| Compound | Symmetry | Functional | Calculated E_gap [eV] |
|---|---|---|---|
| KAgMnTe2 (potassium silver manganese telluride) | P4/nmm, no. 129 | r²SCAN+rVV10 | 0.00 |